First-principles data

DFT (r2SCAN) gives tetragonal MgMnZn (space group P4/nmm) (remark: doubtful: a missing or small moment may come from starting with too little spin, or none) a formation energy of 0.2 eV per atom.
r2SCAN+rVV10 gives Ge4TeF6 (space group R3) a formation energy of -1.7 eV per atom.
BEEF-vdW predicts that tetragonal Al4CuTi5 (space group P4/mmm) has a formation energy of -0.4 eV per atom.
hybrid DFT (HSE06) gives orthorhombic NbPtTi2 (space group Ama2) a formation energy of -0.7 eV per atom.
N12 gives monoclinic As3Ga7N2P2 (space group Cm) (remark: doubtful: it includes the strain energy of another functional's geometry) a formation energy of -0.2 eV per atom.
vdW-DF gives orthorhombic GaIn4P6Sc (space group Pmm2) (remark: doubtful: it includes the strain energy of another functional's geometry) a formation energy of -0.4 eV per atom.
DFT (r2SCAN) gives triclinic As2SbSn4 (space group P1) (remark: doubtful: it includes the strain energy of another functional's geometry) a formation energy of 0.0 eV per atom.
hybrid DFT (HSE06) gives Ba2AgB2Se6 (space group C2/m) (remark: doubtful: it includes the strain energy of another functional's geometry) a formation energy of -0.9 eV per atom.
hybrid DFT (HSE06) gives tetragonal MnNb7 (space group I4/mmm) a formation energy of 0.2 eV per atom.
SCAN+rVV10 predicts that tetragonal FMgPSr (space group P4/nmm) has a formation energy of -2.3 eV per atom.
rMS-RPBEl predicts that rhombohedral Al4CuIr2 (space group R-3m) (remark: doubtful: it includes the strain energy of another functional's geometry) has a formation energy of -0.7 eV per atom.
SevenNet-l3i5 (machine-learned potential) gives Co3Cu7 (space group Cm) a formation energy of 0.0 eV per atom.